At the DFT (r2SCAN) level, CoHf2B2 [No. 127] shows a Hf 5d PDOS at EF (states/eV/Hf atom) of 0.42, a Co 3d PDOS at EF (states/eV/Co atom) of 0.31 and a B 2p PDOS at EF (states/eV/B atom) of 0.14.